Calculated properties

Q: What does r2SCAN meta-GGA give for orthorhombic TaNb12In3 intermetallic (Pmmm)?
A: The volume is 18.6 Å³ per atom.